DFT results

formula & space group & method & result \\
\hline
Be$_{3}$(PO$_{4}$)$_{2}$·2H$_{2}$O & C2/c & r2SCAN & root-mean-square displacement of Be along one axis at 298 K 0.087 Å; root-mean-square displacement of H along one axis at 298 K 0.194 Å; root-mean-square displacement of P along one axis at 298 K 0.071 Å; root-mean-square displacement of O along one axis at 298 K 0.100 Å \\
CaAl2SiO4(OH)4 & I41/a & r2SCAN & root-mean-square displacement of Ca along one axis at 298 K 0.075 Å; root-mean-square displacement of Al along one axis at 298 K 0.067 Å; root-mean-square displacement of H along one axis at 298 K 0.156 Å; root-mean-square displacement of Si along one axis at 298 K 0.061 Å; root-mean-square displacement of O along one axis at 298 K 0.080 Å \\
Sn$_{3}$WO$_{6}$ & C2/c & r2SCAN+rVV10 & root-mean-square displacement of Sn along one axis at 298 K 0.114 Å; root-mean-square displacement of W along one axis at 298 K 0.087 Å; root-mean-square displacement of O along one axis at 298 K 0.119 Å \\
BaNd$_{2}$CoS$_{5}$ & I4/mcm & r2SCAN & root-mean-square displacement of Ba along one axis at 298 K 0.109 Å; root-mean-square displacement of Nd along one axis at 298 K 0.084 Å; root-mean-square displacement of Co along one axis at 298 K 0.089 Å; root-mean-square displacement of S along one axis at 298 K 0.101 Å \\
PbBiO$_{2}$Cl & Cmcm & r2SCAN & root-mean-square displacement of Pb along one axis at 298 K 0.100 Å; root-mean-square displacement of Bi along one axis at 298 K 0.092 Å; root-mean-square displacement of O along one axis at 298 K 0.101 Å; root-mean-square displacement of Cl along one axis at 298 K 0.146 Å \\
TiFeRuGe & F-43m & r2SCAN & root-mean-square displacement of Ti along one axis at 298 K 0.057 Å; root-mean-square displacement of Fe along one axis at 298 K 0.058 Å; root-mean-square displacement of Ru along one axis at 298 K 0.052 Å; root-mean-square displacement of Ge along one axis at 298 K 0.060 Å \\
MnScO3 & P63cm & r2SCAN+U & root-mean-square displacement of Mn along one axis at 298 K 0.066 Å; root-mean-square displacement of Sc along one axis at 298 K 0.064 Å; root-mean-square displacement of O along one axis at 298 K 0.072 Å \\
garnet-type Na$_{3}$Li$_{3}$Sc$_{2}$F$_{12}$ & - & r2SCAN & root-mean-square displacement of Na along one axis at 298 K 0.134 Å; root-mean-square displacement of Li along one axis at 298 K 0.121 Å; root-mean-square displacement of Sc along one axis at 298 K 0.097 Å; root-mean-square displacement of F along one axis at 298 K 0.125 Å \\
CrTeSe$_{4}$ & C2/m & r2SCAN+rVV10 & root-mean-square displacement of Cr along one axis at 298 K 0.093 Å; root-mean-square displacement of Te along one axis at 298 K 0.102 Å; root-mean-square displacement of Se along one axis at 298 K 0.102 Å \\
KAuF$_{4}$ & I4/mcm & r2SCAN & root-mean-square displacement of K along one axis at 298 K 0.142 Å; root-mean-square displacement of Au along one axis at 298 K 0.124 Å; root-mean-square displacement of F along one axis at 298 K 0.175 Å \\
gamma-CuBr & F-43m & r2SCAN & root-mean-square displacement of Cu along one axis at 298 K 0.199 Å; root-mean-square displacement of Br along one axis at 298 K 0.151 Å \\
NiGe(BO$_{3}$)$_{2}$ & R-3 & r2SCAN+U & root-mean-square displacement of Ni along one axis at 298 K 0.062 Å; root-mean-square displacement of Ge along one axis at 298 K 0.052 Å; root-mean-square displacement of B along one axis at 298 K 0.062 Å; root-mean-square displacement of O along one axis at 298 K 0.065 Å \\
LiAg$_{3}$Ir$_{2}$O$_{6}$ & C2/m & r2SCAN & root-mean-square displacement of Li along one axis at 298 K 0.146 Å; root-mean-square displacement of Ag along one axis at 298 K 0.107 Å; root-mean-square displacement of Ir along one axis at 298 K 0.080 Å; root-mean-square displacement of O along one axis at 298 K 0.100 Å \\
PbSb2O6-type CaSb$_{2}$O$_{6}$ & P-31m & r2SCAN & root-mean-square displacement of Ca along one axis at 298 K 0.083 Å; root-mean-square displacement of Sb along one axis at 298 K 0.064 Å; root-mean-square displacement of O along one axis at 298 K 0.082 Å \\
ordered Ga$_{0.5}$Al$_{0.5}$F$_{3}$ & R-3 & r2SCAN & root-mean-square displacement of Ga along one axis at 298 K 0.065 Å; root-mean-square displacement of Al along one axis at 298 K 0.067 Å; root-mean-square displacement of F along one axis at 298 K 0.091 Å \\
orthorhombic CsAlH$_{4}$ & - & r2SCAN & root-mean-square displacement of Cs along one axis at 298 K 0.204 Å; root-mean-square displacement of Al along one axis at 298 K 0.208 Å; root-mean-square displacement of H along one axis at 298 K 0.306 Å \\
ErSF & P4/nmm & r2SCAN & root-mean-square displacement of Er along one axis at 298 K 0.068 Å; root-mean-square displacement of S along one axis at 298 K 0.071 Å; root-mean-square displacement of F along one axis at 298 K 0.086 Å \\
BS$_{2}$ & P2$_{1}$/c & r2SCAN+rVV10 & root-mean-square displacement of B along one axis at 298 K 0.134 Å; root-mean-square displacement of S along one axis at 298 K 0.151 Å \\
NASICON-type SrTi$_{4}$(PO$_{4}$)$_{6}$ & - & r2SCAN & root-mean-square displacement of Sr along one axis at 298 K 0.168 Å; root-mean-square displacement of Ti along one axis at 298 K 0.068 Å; root-mean-square displacement of P along one axis at 298 K 0.069 Å; root-mean-square displacement of O along one axis at 298 K 0.103 Å \\
Mn4Ta2O9 & P-3c1 & r2SCAN+U & root-mean-square displacement of Mn along one axis at 298 K 0.082 Å; root-mean-square displacement of Ta along one axis at 298 K 0.063 Å; root-mean-square displacement of O along one axis at 298 K 0.082 Å \\
Ni7PtSi8 & P-1 & r2SCAN & root-mean-square displacement of Ni along one axis at 298 K 0.068 Å; root-mean-square displacement of Pt along one axis at 298 K 0.061 Å; root-mean-square displacement of Si along one axis at 298 K 0.070 Å \\
Ta4Fe2N & Fd-3m & r2SCAN & root-mean-square displacement of Ta along one axis at 298 K 0.053 Å; root-mean-square displacement of Fe along one axis at 298 K 0.062 Å; root-mean-square displacement of N along one axis at 298 K 0.059 Å \\
CaMnSiO$_{4}$ & Pnma & r2SCAN+U & root-mean-square displacement of Ca along one axis at 298 K 0.078 Å; root-mean-square displacement of Mn along one axis at 298 K 0.087 Å; root-mean-square displacement of Si along one axis at 298 K 0.068 Å; root-mean-square displacement of O along one axis at 298 K 0.084 Å \\
ErZnAsO & P4/nmm & r2SCAN & root-mean-square displacement of Er along one axis at 298 K 0.078 Å; root-mean-square displacement of Zn along one axis at 298 K 0.107 Å; root-mean-square displacement of As along one axis at 298 K 0.095 Å; root-mean-square displacement of O along one axis at 298 K 0.080 Å \\
Sr2CuFeO3S & P4/nmm & r2SCAN & root-mean-square displacement of Sr along one axis at 298 K 0.079 Å; root-mean-square displacement of Cu along one axis at 298 K 0.131 Å; root-mean-square displacement of Fe along one axis at 298 K 0.067 Å; root-mean-square displacement of O along one axis at 298 K 0.089 Å; root-mean-square displacement of S along one axis at 298 K 0.088 Å \\
V$_{2}$Co$_{21}$B$_{6}$ & Fm-3m & r2SCAN & root-mean-square displacement of V along one axis at 298 K 0.067 Å; root-mean-square displacement of Co along one axis at 298 K 0.061 Å; root-mean-square displacement of B along one axis at 298 K 0.069 Å \\
MgAgAs-type ErPdSb & - & r2SCAN & root-mean-square displacement of Er along one axis at 298 K 0.075 Å; root-mean-square displacement of Pd along one axis at 298 K 0.084 Å; root-mean-square displacement of Sb along one axis at 298 K 0.073 Å \\
Cr$_{2}$TiS$_{4}$ & C2/m & r2SCAN & root-mean-square displacement of Cr along one axis at 298 K 0.073 Å; root-mean-square displacement of Ti along one axis at 298 K 0.077 Å; root-mean-square displacement of S along one axis at 298 K 0.076 Å \\
TiNb$_{3}$O$_{6}$ & R-3 & r2SCAN+U & root-mean-square displacement of Ti along one axis at 298 K 0.061 Å; root-mean-square displacement of Nb along one axis at 298 K 0.053 Å; root-mean-square displacement of O along one axis at 298 K 0.073 Å \\
CeMg2Si2-type BaPd$_{2}$As$_{2}$ & - & r2SCAN & root-mean-square displacement of Ba along one axis at 298 K 0.107 Å; root-mean-square displacement of Pd along one axis at 298 K 0.122 Å; root-mean-square displacement of As along one axis at 298 K 0.101 Å \\
KMgTiCl6 & C2/c & r2SCAN+U+rVV10 & root-mean-square displacement of K along one axis at 298 K 0.167 Å; root-mean-square displacement of Mg along one axis at 298 K 0.160 Å; root-mean-square displacement of Ti along one axis at 298 K 0.151 Å; root-mean-square displacement of Cl along one axis at 298 K 0.187 Å \\
BaH$_{2}$ & Pnma & r2SCAN & root-mean-square displacement of Ba along one axis at 298 K 0.108 Å; root-mean-square displacement of H along one axis at 298 K 0.183 Å \\